First-principles data

Task: estimate the GFN1-xTB (tight binding) result for In7AlN8 (P3m1).
Answer: volume 16.8 Å³ per atom

Task: estimate the HSE06 hybrid DFT result for MgAgF4 (I4/mcm).
Answer: computed band gap 0.00 eV

Task: estimate the PET-MAD-S 1.6 (machine-learned potential) result for AlBN2 (P3m1) (+0.5% biaxial strain in the (0001) plane).
Answer: energy relative to the unstrained cell 0.741 meV/atom and mean in-plane stress, positive in tension 2.862 GPa

Q: What does PET-OMAD-S (machine-learned potential) give for PdMgSn (F$\bar{4}$3m)?
A: The energy of formation is -0.56 eV per atom.